First-principles data

r²SCAN run on CoLi5N3 (C2/m) finished: net spin moment = 0.00 μB per atom